Calculated properties

Compound; Space group; Theory; Intrinsic spin Hall conductivity calculated with r²SCAN [ħ/e S/cm]; Unconventional spin Hall conductivity (r²SCAN, spin polarisation along the spin flow) [ħ/e S/cm]
osmium silicide OsSi₂; Cmce; r2SCAN, intrinsic part, bands filled at 300 K; 4; 2